First-principles data

At the GGA-PBEsol level, a neutral Te vacancy in tetragonal Mg1 Pd5 Te1 in P4/mmm, no. 123 (relative to the pure elements, supercell of 28 atoms) shows a formation energy of 3.66 eV. According to BEEF-vdW, orthorhombic Ag1 In1 S2 in Pmn2_1, no. 31 has a computed energy band gap of 0.00 eV. In experiments on Ag1 In1 S2 (phase not stated), the band gap is 1.9 eV. According to HSE06 hybrid DFT, the (010) surface of NaNiO2 in Pmmn (11.3 Å film) (remark: doubtful: it includes the strain energy of another functional's geometry) has a surface formation energy of -0.02 J/m^2. According to PET-MAD-S 1.6 (machine-learned potential), a neutral N interstitial in tetragonal Ca1 Co2 Ge1 Si1 in I4mm, no. 107 (relative to the pure elements, supercell of 25 atoms) has a formation energy of -0.19 eV. According to HSE06 hybrid DFT, a neutral Tl vacancy (next to 3 Cl and 1 S) in monoclinic Cl1 S1 Tl3 in C2/m, no. 12 (relative to the pure elements, supercell of 30 atoms) (remark: doubtful: it includes the strain energy of another functional's geometry) has a formation energy of 0.75 eV. According to r2SCAN+D3(BJ)+SOC, Au substituting for Al (site 5 of 5) in TiAl3 in I4/mmm (8.33% Au) has a density of states within about 0.4 eV of the Fermi energy of 0.445 states/eV per atom. At the GGA-PBEsol level, a neutral Rb vacancy in monoclinic C1 N2 Rb2 in C2/m, no. 12 (relative to the pure elements, supercell of 35 atoms) shows a formation energy of 2.43 eV. According to r2SCAN meta-GGA, AuCrTe2 in R-3m has a volume per atom of 28.4 A^3/atom.